First-principles data

According to PBEsol, a Cs_{K} center (next to 4 F and 2 H) in tetragonal FHK2 (#123) (substitution level 1/16) has a ΔE_sub of 0.24 eV.